Formula; Case; Theory; Remark; Result
amorphous oxide of In and Ga in the atomic ratio 3:1; "O atom (bonded to 4 In; 3.55 Å from the defect) at interstitial H (charge +1; as a hydroxyl; nearest metals Ga at 2.4 Å, In at 2.5 Å, Ga at 2.5 Å, In at 2.6 Å and In at 3.3 Å)"; HSE06 on r2SCAN geometries; "such values missed their lab check; a learned potential made the glass"; electric quadrupole coupling constant C_Q of the O-17 nucleus 2.92 MHz
amorphous oxide of In and Ga in the atomic ratio 1:1; "O atom (bonded to 1 In and 2 Ga; 2.94 Å from the defect) at an O vacancy holding two H (charge 0; as two H on metals; the missing O was bonded to 1 In and 2 Ga; nearest metals Ga at 1.8 Å, In at 2.1 Å, Ga at 2.9 Å, Ga at 3.0 Å and Ga at 3.3 Å)"; LAK on r2SCAN geometries; "such values missed their lab check; a learned potential made the glass; includes a lasting rearrangement of the glass"; electric quadrupole coupling constant C_Q of the O-17 nucleus -3.74 MHz
In-Ga-Zn oxide (amorphous, 5:1:3 metal atomic ratio); "O atom (bonded to 2 In and 2 Zn; 3.92 Å from the defect) at interstitial H (charge +1; as a hydroxyl; nearest metals In at 2.5 Å, In at 2.6 Å, In at 2.7 Å, In at 2.7 Å and In at 3.0 Å)"; r²SCAN; "such values missed their lab check; a learned potential made the glass"; "electric quadrupole coupling constant C_Q of the O-17 nucleus -1.40 MHz; η (EFG) 0.29"
In2O3 in the amorphous phase; O atom (bonded to 3 In at 2.11 to 2.18 Å), melt-quench model no. 1, without defects; r²SCAN; "such values missed their lab check; a learned potential made the glass"; "electric quadrupole coupling constant C_Q of the O-17 nucleus 4.50 MHz; η (EFG) 0.61"